intermetallic YbZnSn, (11-20)-oriented film, roughly 9 Å in thickness, outermost Sn sites occupied by Pb | HSE06 | E_vac − EF 3.7 eV
intermetallic TaPt8 in I4/mmm, (001) face, slab thickness = 3.9 Å | r2SCAN+SOC | E_vac − EF 5.5 eV